First-principles data

DFT-r2SCAN gives La3Ni2B2N3 (space group I4/mmm, no. 139) (biaxial ε∥ = -2.4%, (001) plane) a DOS near EF (about ±0.2 eV) of 0.441 states/eV per atom, a total energy per atom referenced to zero strain of 12.36 meV per atom and a ⟨σ∥⟩ (tension positive) of -5.380 GPa.

DFT-PBEsol gives Co2Ni2Cu (space group R-3m, no. 166) (biaxial ε∥ = +3%, (0001) plane) a lattice strain perpendicular to the (0001) planes of -1.701 %.

DFT-r2SCAN gives AuAg2CuIn12 (space group Pmm2, no. 25) a DOS near EF (about ±0.4 eV) of 0.326 states/eV per atom.

PET-MAD-S 1.6+D3(BJ) (machine-learned potential) predicts that In4P3Sb (space group Amm2, no. 38) has a bulk modulus B of 60 GPa.

DFT-PBE predicts that CdCoO2 (space group P-4m2, no. 115) has a magnetization M of 0.0 μ_B/atom.

PBE+D3(BJ) predicts that Ga3Sb3Se4Te5 (space group Cm) has a mean Ga-site bond distance (CN = 6) of 2.796 Å.

HSE03 gives an isolated sheet of ZrSSe a calculated E_gap of 1.2 eV.

rev-vdW-DF2 gives MoSeTe (space group P-6m2, no. 187) (biaxial ε∥ = -2%, (0001) plane) a ⟨σ∥⟩ (tension positive) of -3.881 GPa.

DFT-PBEsol predicts that Ba2SrTi3O9 (space group Pm, no. 6) (biaxial ε∥ = +2.4%, (001) plane) has a volume of 13 Å^3/atom.

DFT-PBEsol gives GeSiP2 (space group Cm, no. 8) (biaxial ε∥ = +4.5%, (010) plane) a longest Si–neighbour distance in the first coordination sphere of 2.465 Å and a lattice strain perpendicular to the (010) planes of -1.218 %.

DFT-PBE gives ZrVSi2 (space group Pmmm, no. 47) a bulk modulus B of 132 GPa.

PBE+D3(BJ) gives In3GaTe2Se2 (space group Cm, no. 8) a shortest Te–X distance (X in the first shell) of 2.691 Å and a longest Te–neighbour distance in the first coordination sphere of 2.839 Å.